DFT results

Hf0.5Zr0.5O2:Sc (Pca2₁, 6.25% cation-site substitution, 1.56% of O sites vacant for charge balance), (111) film, equibiaxial strain +2%, one SQS realization, cell contents Hf15Zr15Sc2O63 | LDA (remark: not checked against measurements) | mean static permittivity (at fixed strain) 25.4 | static permittivity normal to the film (at fixed strain) 24.3 | mean optical permittivity 5.27 | static permittivity along the long axis a (at fixed strain) 21.3 | static permittivity along b (at fixed strain) 26.9 | static permittivity along the polar axis c (at fixed strain) 28.1
ZrO2 in the polar orthorhombic (Pca2₁) phase with anion-site N (3.12%) and compensating vacancies on 1.56% of the O sites, (111)-oriented film, +2% biaxial strain, Zr32O61N2 supercell | LDA (remark: not checked against measurements) | mean static permittivity (at fixed strain) 26.9 | static permittivity normal to the film (at fixed strain) 26.7 | mean optical permittivity 5.59 | static permittivity along the long axis a (at fixed strain) 22.7 | static permittivity along b (at fixed strain) 28.6 | static permittivity along the polar axis c (at fixed strain) 29.5
rutile-type TiO2–SiO2 superlattice with (100) interfaces, 5/1 periodicity in cation planes, lattice fixed at its zero-stress parameters, space group P2/m, directions as in ideal rutile, single domain at T = 0 K | PBEsol (remark: the same calculation in r2SCAN+rVV10 missed its lab check; undoped rutile TiO2 comes out much too soft) | mean static permittivity 145 | static permittivity normal to the layers 67.9 | static permittivity along a 68.0 | static permittivity along b 80.0 | static permittivity along c 288
tetragonal (P42/nmc) ZrO2 with Sr on 3.12% of the cation sites and Ta on 6.25% of the cation sites, stress-free, one quasi-random Zr29Ta2SrO64 cell | r2SCAN+rVV10 (remark: this method missed its lab check) | mean static permittivity (at fixed strain) 48.4 | lowest principal static permittivity (at fixed strain) 20.7 | middle principal static permittivity (at fixed strain) 55.1 | highest principal static permittivity (at fixed strain) 69.5
barium-doped tetragonal Hf0.5Zr0.5O2 (space group P42/nmc) with Ba on 3.12% of its cation sites and compensating vacancies on 1.56% of its O sites, σ = 0, single SQS configuration, Zr16Hf15BaO63 | HSE06 (remark: the same calculation in r2SCAN+rVV10 missed its lab check; the tetragonal cell is distorted, and is tetragonal only on average) | mean static permittivity (at fixed strain) 31.3 | lowest principal static permittivity (at fixed strain) 24.0 | middle principal static permittivity (at fixed strain) 32.1 | highest principal static permittivity (at fixed strain) 37.8
Ti-substituted Hf0.5Zr0.5O2 (monoclinic, P21/c) with a Ti cation fraction of 12.5%, 0% biaxial strain relative to the polar phase's (111) plane, lowest-energy orientation for this phase, one Hf14Zr14Ti4O64 SQS cell | PBEsol (remark: not checked against measurements; the monoclinic phase is strongly distorted) | mean static permittivity (at fixed strain) 29.5 | static permittivity normal to the film (at fixed strain, with its long axis at about 55° to the film's normal, its twofold axis at about 55° to the film's normal and the normal within its acute angle) 26.5 | mean optical permittivity 5.35 | lowest principal static permittivity (at fixed strain) 18.6 | middle principal static permittivity (at fixed strain) 29.7 | highest principal static permittivity (at fixed strain) 40.2
(Zn, Sb) co-doped rutile TiO2 with 1 Zn and 2 Sb on Ti sites in 8 formula units, single-domain Imm2 phase, lowest-energy configuration sampled, clamped at its stress-free lattice, 0 K, parent rutile axes ordered a ≤ b | LDA (remark: the same calculation in r2SCAN+rVV10 missed its lab check; functionals disagree over twofold along one direction; the cell is polar, so this may be a frozen ferroelectric's response; undoped rutile TiO2 comes out much too soft) | mean static permittivity 80.7 | static permittivity along a 104 | static permittivity along b 104 | static permittivity along c 33.4
polar orthorhombic (Pca21) Hf0.5Zr0.5O2 with Y on 6.25% of the cation sites and Ta on 6.25% of the cation sites, stress-free, one quasi-random Hf14Zr14Y2Ta2O64 cell | r2SCAN+rVV10 | mean static permittivity (at fixed strain) 23.4 | static permittivity along the long axis a (at fixed strain) 20.5 | static permittivity along b (at fixed strain) 25.6 | static permittivity along the polar axis c (at fixed strain) 24.2
polar orthorhombic (Pca21) ZrO2 with Sn on 3.12% of the cation sites and uncompensated vacancies on 1.56% of the O sites, stress-free, one quasi-random Zr31SnO63 cell | PBEsol (remark: not checked against measurements) | mean static permittivity (at fixed strain) 26.9 | mean optical permittivity 5.63 | static permittivity along the long axis a (at fixed strain) 23.2 | static permittivity along b (at fixed strain) 28.9 | static permittivity along the polar axis c (at fixed strain) 28.8
HfO2 (polar orthorhombic, No. 29) doped with In and Ta on 3.12% and 3.12% of the cation sites respectively, σ = 0, single SQS configuration, Hf30InTaO64 | r2SCAN | mean static permittivity (at fixed strain) 21.9 | static permittivity along the long axis a (at fixed strain) 19.4 | static permittivity along b (at fixed strain) 24.0 | static permittivity along the polar axis c (at fixed strain) 22.3
Hf0.5Zr0.5O2 in the polar orthorhombic (Pca2₁) phase with anion-site N (6.25%) and compensating vacancies on 3.12% of the O sites, σ = 0, single SQS configuration, Hf16Zr16O58N4 | r2SCAN | mean static permittivity (at fixed strain) 27.6 | static permittivity along the long axis a (at fixed strain) 21.8 | static permittivity along b (at fixed strain) 27.8 | static permittivity along the polar axis c (at fixed strain) 33.1
MgO with the sodium chloride structure, monodomain I4/mmm phase under -1% (001) epitaxial strain, pseudocubic axes chosen so that a ≤ b, 0 K, lattice vectors fixed | LDA (remark: not checked against measurements; r2SCAN+rVV10 misses the rise in permittivity seen in real (Be,Mg)O films) | mean static permittivity 9.13 | static permittivity normal to the film 10.4 | static permittivity along a 8.50 | static permittivity along b 8.50 | static permittivity along c 10.4
tetragonal HfO2 in P42/nmc with Si at 3.12% of the cation sites and uncompensated O vacancies at 1.56% of the O sites, σ = 0, single SQS configuration, Hf31SiO63 | r2SCAN+rVV10 (remark: this method missed its lab check; the cell is held, and may deform if free; linear only in small fields; functionals disagree widely) | mean static permittivity (at fixed strain) 61.5 | lowest principal static permittivity (at fixed strain) 19.3 | middle principal static permittivity (at fixed strain) 76.0 | highest principal static permittivity (at fixed strain) 89.1
monoclinic (P21/c) HfO2 with Al on 12.5% of the cation sites, Si on 6.25% of the cation sites and compensating vacancies on 3.12% of the O sites, stress-free, one quasi-random Hf26Al4Si2O62 cell | r2SCAN | mean static permittivity (at fixed strain) 17.0 | lowest principal static permittivity (at fixed strain) 15.2 | middle principal static permittivity (at fixed strain) 17.5 | highest principal static permittivity (at fixed strain) 18.4
Ruddlesden-Popper phase Sr2TiO4, (001) film at -3% biaxial strain, space group Cmce, the ideal Ruddlesden-Popper cell's axes a ≤ b, single domain at 0 K and fixed strain | PBEsol (remark: the same calculation in r2SCAN+rVV10 missed its lab check) | mean static permittivity 38.5 | static permittivity normal to the film 24.3 | static permittivity along a 45.5 | static permittivity along b 45.5 | static permittivity along c 24.3
tetragonal P42/nmc ZrO2 with La and W substituting 6.25% and 3.12% of the cations, respectively, σ = 0, single SQS configuration, Zr29La2WO64 | HSE06 (remark: the same calculation in r2SCAN+rVV10 missed its lab check) | mean static permittivity (at fixed strain) 44.4 | lowest principal static permittivity (at fixed strain) 21.0 | middle principal static permittivity (at fixed strain) 53.6 | highest principal static permittivity (at fixed strain) 58.5
monoclinic (P21/c) Hf0.5Zr0.5O2 with Ga on 6.25% of the cation sites and compensating vacancies on 1.56% of the O sites, clamped to the polar phase's (001) plane at +2% biaxial strain, in its own lowest orientation, one quasi-random Hf15Zr15Ga2O63 cell | PBEsol (remark: not checked against measurements) | mean static permittivity (at fixed strain) 19.3 | static permittivity normal to the film (at fixed strain, with its long axis in the film's plane and its twofold axis in the film's plane) 21.6 | mean optical permittivity 5.05 | lowest principal static permittivity (at fixed strain) 16.4 | middle principal static permittivity (at fixed strain) 19.6 | highest principal static permittivity (at fixed strain) 21.7
anatase-phase TiO2 with 1 Sr substituted for Ti and 1 O atom removed in a cell of 8 formula units, most stable configuration found, cell and ions fully relaxed, P1 symmetry, ideal anatase axes (a ≤ b), single-domain response at fixed strain, T = 0 K | LDA (remark: the same calculation in r2SCAN+rVV10 missed its lab check; the anatase cell is probably only metastable; the anatase cell is partly reconstructed) | mean static permittivity 22.9 | static permittivity along a 29.6 | static permittivity along b 18.3 | static permittivity along c 20.8
perovskite BaSnO3, (001) film at 0% biaxial strain, space group Pm-3m, pseudocubic axes a ≤ b, single domain at 0 K and fixed strain | r2SCAN+rVV10 with PBEsol's Born charges and ε∞ (remark: not checked against measurements) | mean static permittivity 18.3 | static permittivity normal to the film 18.3 | static permittivity along a 18.3 | static permittivity along b 18.4 | static permittivity along c 18.3
(Mg, Ta) co-doped rutile TiO2 with 1 Mg and 2 Ta on Ti sites in 8 formula units, single-domain Imm2 phase, lowest-energy configuration sampled, clamped at its stress-free lattice, 0 K, parent rutile axes ordered a ≤ b | PBEsol (remark: the same calculation in r2SCAN+rVV10 missed its lab check; a very soft mode makes the permittivity uncertain along one axis; functionals disagree on how polar it is; the cell is polar, so this may be a frozen ferroelectric's response; undoped rutile TiO2 comes out much too soft) | mean static permittivity 149 | static permittivity along a 111 | static permittivity along b 111 | static permittivity along c 225
rutile TiO2 with 4 Ti replaced by Ce in a supercell of 8 formula units, one quasi-random cell, stress-free, space group P1, the ideal rutile cell's axes a ≤ b, single domain at 0 K and fixed strain | LDA (remark: the same calculation in r2SCAN+rVV10 missed its lab check; the rutile cell is partly reconstructed; the cell is polar, so this may be a frozen ferroelectric's response; undoped rutile TiO2 comes out much too soft) | mean static permittivity 33.7 | static permittivity along a 31.7 | static permittivity along b 31.2 | static permittivity along c 38.2
P21/c monoclinic phase of ZrO2 with Tm dopants at 12.5% of cation sites and charge-neutralizing O vacancies at 3.12% of sites, σ = 0, single SQS configuration, Zr28Tm4O62 | r2SCAN+rVV10 | mean static permittivity (at fixed strain) 18.6 | lowest principal static permittivity (at fixed strain) 16.2 | middle principal static permittivity (at fixed strain) 18.8 | highest principal static permittivity (at fixed strain) 20.7
tetragonal (P42/nmc) Hf0.5Zr0.5O2 with Al on 6.25% of the cation sites and W on 3.12% of the cation sites, stress-free, one quasi-random Zr15Hf14Al2WO64 cell | r2SCAN (remark: the same calculation in r2SCAN+rVV10 missed its lab check; the tetragonal cell is distorted, and is tetragonal only on average; the cell is held, and may deform if free) | mean static permittivity (at fixed strain) 61.6 | lowest principal static permittivity (at fixed strain) 19.1 | middle principal static permittivity (at fixed strain) 52.9 | highest principal static permittivity (at fixed strain) 112.8
tetragonal (P42/nmc) ZrO2 with Ga on 3.12% of the cation sites, Sc on 3.12% of the cation sites and compensating vacancies on 1.56% of the O sites, stress-free, one quasi-random Zr30GaScO63 cell | r2SCAN+rVV10 (remark: this method missed its lab check) | mean static permittivity (at fixed strain) 42.5 | lowest principal static permittivity (at fixed strain) 19.7 | middle principal static permittivity (at fixed strain) 50.7 | highest principal static permittivity (at fixed strain) 57.1